{"compound": "(CH₃)₃CN* → CH₃C(CH₂)(CH₃)N* + H* on N-precovered, Si-terminated tetragonal MoSi₂(112) (7.3 N/nm²)", "system": "1.24 nm² of surface per periodic cell", "method": "rev-vdW-DF2", "remark": "not checked against measurements; the surface itself rearranges; an adsorbed state may be short-lived; the layer rearranges into a higher form than its reference, and a lower one may exist; the layer has a lower arrangement that the search missed; may include a further rebuilding of the surface", "ΔE of reaction with adsorbates at infinite separation [eV]": -0.65}
{"compound": "(101̄4) surface of NiCl₂ with one extra NiCl₂ unit", "system": "reaction NiI2* → NiI2(g) at the added Ni atom (originally bonded to 4 Cl), simulation cell with a 1.44 nm² cross-section parallel to the surface", "method": "ωB97M-V//r2SCAN+rVV10", "remark": "not checked against measurements; a lower magnetic state may exist", "etch product desorption energy [eV]": 1.43}
{"compound": "beta-Ga2O3", "space_group": "C2/m", "system": "Li on Ga's site next to S on O's site, charge +1, spin 1/2, on the Ga site with 4 O at a mean 1.84 Å and the O site with 3 Ga at a mean 1.91 Å, about C1 symmetry, nucleus: O with 3 Ga at 1.84 to 1.90 Å, 3.22 Å from the atom with the most spin", "method": "r2SCAN on HSE06 geometries", "remark": "this charge is never the stable one; in a test radical the isotropic part was over 25% off the all-electron value", "¹⁷O isotropic hyperfine coupling constant [MHz]": -10.1, "A_dip(¹⁷O) (A∥ = A_iso + 2A_dip) [MHz]": -3.68}
{"compound": "Ir(111)-(2×2)-O (θ = 1/4, fcc sites)", "system": "P atom (bonded to 3 Cl, and to Ir of the surface) of intact adsorbed PCl3, θ = 0.98 nm⁻²", "method": "r2SCAN ΔSCF on r2SCAN+rVV10 geometries", "remark": "its lab check passed, but had no case like this; at best metastable, as a reacted form is lower", "P 2p3/2 core-level binding energy relative to EF (calibrated against one experimental peak) [eV]": 132.38}
{"compound": "Ag at the Σ5 (310)/[001] symmetric tilt GB in body-centred cubic W", "system": "lowest-energy site, one solute atom per 0.79 nm²", "method": "r2SCAN", "nearest W neighbor distance of the Ag solute [Å]": 2.59, "Bader charge of solute Ag [e]": -0.56, "Voronoi atomic volume of segregated Ag [Å³]": 17.5}
{"compound": "hydroxylated anatase TiO2(001), with 4.7 terminal OH per nm²", "system": "reaction O-H* + Ti(NEtMe)4 → O-Ti(NEtMe)3* + HNEtMe (first ligand exchange), 1.28 nm² cell", "method": "r2SCAN+rVV10", "remark": "not checked against measurements", "overall reaction energy, from separated reactants to separated products [eV]": -1.70, "reaction energy ΔE, separated reactants → separated products, at the most favorable site found [eV]": -1.79, "reaction energy to the adsorbed product state, referenced to the separated reactants, before desorption [eV]": -1.88, "product desorption energy [eV]": 0.18}
{"compound": "a-In–Ga–Zn–O with cation ratio In:Ga:Zn = 10:1:1", "system": "O atom (bonded to 4 In; 3.28 Å from the defect) at an O vacancy with one H 2.5 Å away (charge -1; as H on metal; the missing O was bonded to 2 In and 1 Ga; the metals nearest to the vacant site are In at 1.4 Å, Ga at 1.6 Å, In at 2.2 Å, In at 3.2 Å and In at 3.5 Å)", "method": "r2SCAN", "remark": "such values missed their lab check; a learned potential made the glass; metals trap two of the electrons, and in HSE06 such forms are almost never as stable as charge +1", "NQCC C_Q for ¹⁷O [MHz]": 0.80, "EFG asymmetry parameter η": 0.02}
{"compound": "loss of one H atom from adsorbed CH₃NC(CH₃)NC to the Co(0001) surface, leaving CH₂NC(CH₃)NC* and H*", "method": "RPBE//rev-vdW-DF2", "remark": "not checked against measurements", "ΔE of reaction with adsorbates at infinite separation [eV]": 0.43}